Compound & Space group & Method & Result & observed \\
\hline
Ta$_2$TcSbS$_6$ & C2/m, #12 & optB86b-vdW & theoretical density 6.41 g/cm3; decomposition energy (negative if stable) -8 meV per atom; total density of states (TDOS) at E$_F$ 0.01 per eV per atom & - \\
half-Heusler MgPdSb & F-43m & GGA-PBEsol & theoretical density 6.81 g/cm3; total density of states (TDOS) at E$_F$ 0.41 per eV per atom & - \\
Rb3BP2 & C2/c & r2SCAN+rVV10 & theoretical density 2.87 g/cm3; decomposition energy (negative if stable) -120 meV per atom; E$_{coh}$ 3.19 eV per atom & - \\
Th2SnPo & P63/mmc & r²SCAN & theoretical density 9.59 g/cm3; decomposition energy (negative if stable) 22 meV per atom; E$_{coh}$ 5.12 eV per atom; total density of states (TDOS) at E$_F$ 0.44 per eV per atom & - \\
zinc-blende BP & F-43m & r²SCAN & theoretical density 2.97 g/cm3; decomposition energy (negative if stable) -294 meV per atom; E$_{coh}$ 5.27 eV per atom & density = 2.97 g/cm³ (cubic, theoretical density), cohesive energy = 984 kJ/mol (heats of formation) \\
AlGePo & R$\bar{3}$m, #166 & r2SCAN+rVV10 & theoretical density 5.77 g/cm3; decomposition energy (negative if stable) -13 meV per atom; E$_{coh}$ 3.58 eV per atom & - \\
zinc indium telluride & I$\bar{4}$2m, #121 & r2SCAN+rVV10 & theoretical density 5.69 g/cm3; decomposition energy (negative if stable) -22 meV per atom; E$_{coh}$ 2.90 eV per atom & ZnIn2Te4 (defect chalcopyrite, I-4): density = 5.83 g/cm³ \\
lanthanum niobate & I4$_1$/a, #88 & r²SCAN & theoretical density 5.78 g/cm3; decomposition energy (negative if stable) -83 meV per atom; E$_{coh}$ 7.05 eV per atom & LaNbO4 (monoclinic, C2/c): density = 5.906 g/cm³ (powder, X-ray density, XRD unit cell) \\
tetradymite-type Sb$_2$Te$_2$Se & - & r2SCAN+rVV10 & theoretical density 6.18 g/cm3; decomposition energy (negative if stable) -10 meV per atom; E$_{coh}$ 2.86 eV per atom & - \\
CaCd$_2$Sb$_2$ & P$\bar{3}$m1, #164 & r2SCAN+rVV10 & theoretical density 5.94 g/cm3; decomposition energy (negative if stable) -56 meV per atom; E$_{coh}$ 2.67 eV per atom & - \\
rubidium tin trichloride & Cmcm, #63 & r2SCAN+rVV10 & theoretical density 3.44 g/cm3; decomposition energy (negative if stable) 36 meV per atom; E$_{coh}$ 3.30 eV per atom & - \\
epsilon-HfH2 & I4/mmm & r²SCAN & theoretical density 11.60 g/cm3; decomposition energy (negative if stable) -50 meV per atom; total density of states (TDOS) at E$_F$ 0.15 per eV per atom & density = 11.4 g/cm³ (tetragonal, 298 K) \\